Simulation summary

Q: What does r2SCAN meta-GGA give for CaY5As4 in P-3m1?
A: The calculated density is 4.60 g/cm^3, the cohesive energy Ec is 4.82 eV per atom and the density of states at the Fermi level is 0.352 per eV per atom.

Q: What does r2SCAN+rVV10 give for orthorhombic In₃P₂SI in Pmn2₁?
A: The energy separation between the highest and second-highest valence bands at the VBM k-point is 0.47 eV, the minimum energy separation to the next conduction band for states near the CBM is 0.38 eV, the smallest energy separation to the next band among states near the valence band maximum is 0.35 eV and the electron effective mass averaged in the layer plane is 0.15 m_e.

Task: estimate the DFT (PBEsol) result for CsPbClF2 in P3m1.
Answer: net magnetization 0.00 μ_B/atom

Task: estimate the DFT (PBEsol) result for cubic In₂BaO₄ in Fd3̄m.
Answer: net magnetization 0.00 μ_B/atom

Q: What does r2SCAN, for the best-conducting or the mean polarisation give for hexagonal Hg₃Na₅ in P6₃/mcm?
A: The energy of the first plasmon for the polarisation of highest conductivity or averaged over polarisations is 7.13 eV.

Q: What does r2SCAN meta-GGA give for Lu2ScIn in P4/mmm?
A: The mean atomic volume is 25.3 Å^3/atom.

Q: What does r2SCAN+rVV10 give for Au4GaSn3Sb in R3m?
A: The ΔHf is -0.08 eV per atom.

Q: What does r2SCAN meta-GGA give for BiSeI in C2/m?
A: The high-frequency relative permittivity is 8.00.

Q: What does DFT-LDA give for cubic CdBa₂Li in Fm3̄m?
A: The ΔHf is -0.14 eV per atom.

Task: estimate the r2SCAN meta-GGA result for orthorhombic Nb₄Na₂O₁₁ in Cmm2.
Answer: calculated density 4.43 g/cm^3, E_compound − E_competing phases 31 meV atom⁻¹ and cohesive energy Ec 6.26 eV per atom
When Nb4Na2O11 (C2/c) is measured, the density is 4.82 g/cm³ (X-ray density).

Q: What does HSE06 hybrid DFT give for RbKPt in F-43m?
A: The theoretical Eg is 2.33 eV.

Task: estimate the r2SCAN+rVV10 result for orthorhombic ZrCuNaS₃ in Cmcm.
Answer: static relative permittivity 35.9

Q: What does r2SCAN meta-GGA give for orthorhombic TiCa₂O₄ in Pbca?
A: The high-frequency relative permittivity is 4.56, the lowest optical phonon frequency at Γ is 93 cm^-1, the highest zone-centre vibrational frequency including the LO shift is 813 cm^-1 and the mean polar phonon frequency is 140 cm^-1.

Task: estimate the r2SCAN meta-GGA result for monoclinic Mo₃Cs₂O₁₀ in C2/c.
Answer: net magnetization 0.00 μ_B/atom

Task: estimate the DFT (PBEsol) result for tetragonal Ni₂CaGe₂ in I4/mmm.
Answer: line resistivity at 8 nm linewidth and 300 K (square cross-section) 25.4 uOhm cm

Task: estimate the r2SCAN meta-GGA result for CsIBr2 in Pnma.
Answer: ε_elec from r2SCAN 3.71

Q: What does r2SCAN meta-GGA give for orthorhombic RhRuSb₂ in Pmc2₁?
A: The ΔHf is -0.38 eV per atom.

Task: estimate the r2SCAN meta-GGA result for La2PI2 in P-3m1.
Answer: degree of current spin polarization (negative when minority-spin dominated) 0.0 %, smallest principal value of the plasma frequency tensor 0.47 eV, free-carrier plasma frequency along the direction where it is highest 3.29 eV, resistivity–MFP product 36.4 10⁻¹⁶ Ω m², product of bulk resistivity and mean free path along the most favourable axis 24.5 10⁻¹⁶ Ω m² and RMS Fermi velocity vF,rms 5.35 10⁵ m/s

Task: estimate the DFT (PBEsol) result for SrPt3AlSi in P-6m2.
Answer: electron-phonon resistivity at 300 K 17.6 uOhm cm

Q: What does r2SCAN meta-GGA give for triclinic InHgF₄ in P1̄?
A: The calculated density is 6.09 g/cm^3, the E_compound − E_competing phases is 28 meV atom⁻¹ and the cohesive energy Ec is 3.36 eV per atom.

Q: What does r2SCAN, static, by perturbation theory give for monoclinic TiZr₃Ge₂O₁₂ in C2?
A: The powder-averaged static SHG coefficient is 2.48 pm/V and the largest zero-frequency second-harmonic coefficient d for co-polarized fields is 3.58 pm/V.

Task: estimate the r2SCAN+rVV10, averaged at 300 K result for orthorhombic AuI in Cmme.
Answer: direction-averaged hole mass 0.42 m_e

Task: estimate the r2SCAN meta-GGA result for orthorhombic Na₂SiO₃ in Cmc2₁.
Answer: maximum zone-center phonon frequency without the nonanalytic correction 1022 cm^-1, ω of the strongest Raman mode (ω > 50 cm⁻¹) 970 cm^-1, dS/dΩ of the strongest Raman line with ω > 50 cm⁻¹ 18.8 10⁻⁹ per cm and steradian, differential Raman cross-section per unit volume summed over all non-LO lines above 50 cm⁻¹ 47.8 10⁻⁹ per cm and steradian and area fraction of the most intense Raman band among all bands above 50 cm⁻¹ (excluding longitudinal modes) 39 %

Task: estimate the r2SCAN meta-GGA result for orthorhombic Cu₃LaSbS₂ in Ama2.
Answer: mean atomic volume 20.2 Å^3/atom